{"formula": "Sr₅Al₂As₆(110) surface", "sg": "Pbam", "case": "outermost layer Al, subsurface As", "xc": "r2SCAN+rVV10", "outward shift δz of outer Al atoms with respect to mid-slab [Å]": -0.48}